Computed values

amorphous InGaZnO4, Zn atom (with a share of the trapped electrons; neighbours O at 1.96, 1.99 and 2.11 Å; nearest metal Ga at 2.46 Å; 3.58 Å from the defect) at interstitial H (charge -1; as a hydroxyl; nearest metals In at 2.6 Å, Zn at 2.6 Å, Ga at 2.7 Å, In at 2.7 Å and In at 2.7 Å); r2SCAN meta-GGA (remark: a learned potential made the glass; metals trap two of the electrons, and in HSE06 such forms are almost never as stable as charge +1); gain of s electrons in the atom's sphere (relative to the same atom without the defect) 0.05